DFT results

| crystal | symmetry | theory | result |
|---|---|---|---|
| Sc3Ru2Rh | P4/mmm | r2SCAN | unscreened plasma energy of free electrons 6.27 eV; least unscreened plasma energy over polarisations 6.08 eV; lowest plasmon 11.12 eV; sunlight absorbed by an opaque piece 41 %; daylight through a 10 nm film 36 %; width of hyperbolic range 0.00 eV |
| Ag2Zn | C2/c | r2SCAN | unscreened plasma energy of free electrons 8.22 eV; least unscreened plasma energy over polarisations 7.87 eV; plasmonic quality −ε1/ε2 at 633 nm 3.4; sunlight absorbed by an opaque piece 14 %; daylight through a 10 nm film 36 %; width of hyperbolic range 0.00 eV |
| LaNi4Ir | Cmmm | r2SCAN | unscreened plasma energy of free electrons 3.82 eV; least unscreened plasma energy over polarisations 3.21 eV; plasmonic quality −ε1/ε2 at 633 nm 0.26; sunlight absorbed by an opaque piece 36 %; daylight through a 10 nm film 19 %; width of hyperbolic range 0.00 eV |
| AgIn2Ga2 | Ibam | r2SCAN | unscreened plasma energy of free electrons 6.62 eV; least unscreened plasma energy over polarisations 5.56 eV; lowest plasmon 12.00 eV; plasmonic quality −ε1/ε2 at 633 nm 1.2; sunlight absorbed by an opaque piece 18 %; daylight through a 10 nm film 16 % |
| Y2Sn | Pnma | r2SCAN | unscreened plasma energy of free electrons 1.76 eV; least unscreened plasma energy over polarisations 1.11 eV; lowest plasmon 13.47 eV; sunlight absorbed by an opaque piece 49 %; daylight through a 10 nm film 28 %; width of hyperbolic range 0.00 eV |
| Ru3PtAl4 | Pmmm | r2SCAN | unscreened plasma energy of free electrons 5.53 eV; least unscreened plasma energy over polarisations 5.18 eV; lowest plasmon 23.63 eV; sunlight absorbed by an opaque piece 43 %; daylight through a 10 nm film 38 %; width of hyperbolic range 0.00 eV |
| Y3Rh4Ga2 | C2/m | r2SCAN | unscreened plasma energy of free electrons 3.90 eV; least unscreened plasma energy over polarisations 3.14 eV; lowest plasmon 12.51 eV; plasmonic quality −ε1/ε2 at 633 nm 0.08; sunlight absorbed by an opaque piece 42 %; daylight through a 10 nm film 26 % |
| YCu2Al9 | I41/amd | r2SCAN | unscreened plasma energy of free electrons 4.54 eV; least unscreened plasma energy over polarisations 3.99 eV; lowest plasmon 15.48 eV; plasmonic quality −ε1/ε2 at 633 nm 0.94; sunlight absorbed by an opaque piece 21 %; daylight through a 10 nm film 13 % |